DFT results

Task: estimate the r2SCAN result for hexagonal ErZn5 in P6/mmm.
Answer: spin polarisation near the Fermi level -62.20 % and largest spin moment on one atom 2.715 μB

Q: What does r2SCAN give for tetragonal Ba2Mn3As2O2 in I4/mmm (lattice fixed to that of Ba2Zn3As2O2)?
A: The spin polarisation near the Fermi level is 12.45 % and the largest spin moment on one atom is 3.826 μB.

Task: estimate the PBEsol result for tetragonal CePd2Ga2 in P4/nmm ((110) plane strained biaxially by +1.5%, remaining dimensions unchanged).
Answer: spin polarisation near the Fermi level 51.27 %, largest spin moment on one atom 0.629 μB, energy relative to the unstrained cell 5.770 meV/atom and mean in-plane stress, positive in tension 3.384 GPa

Q: What does PBEsol give for PbSnHfRuO6 in F-43m (remark: doubtful: the average over energy may be far from the value at the Fermi level itself, and can even change the other way)?
A: The spin polarisation near the Fermi level is -72.02 %.